1. NiZn5 [R32]: DFT (r2SCAN) crystal density 8.198 g/cm3, mean distance to the closest neighbouring atom 2.600 angstrom, cell length a 4.620 angstrom, length of lattice vector c 12.68 angstrom, mean bond length between the Ni site and its 12 nearest neighbours 2.634 angstrom
2. Cd3Hg2S4Te [Imm2]: Stillinger-Weber (force field) volume 27 Å3/atom